DFT results

We ran mBJ on a neutral Tl-on-Ac antisite in AcYTl2Se4 [P2/m] (32-atom cell) and found that its calculated width of the largest electronic gap close to E_F is 1.590 eV and its calculated ε(lowest unoccupied) − ε(highest occupied) is 0.196 eV.
When Pb substituting for Ti in Ti2WMoSe8 [Imm2] (1 in 4) is calculated with r2SCAN+rVV10, the density of states within about 0.4 eV of the Fermi energy is 0.338 states/eV per atom.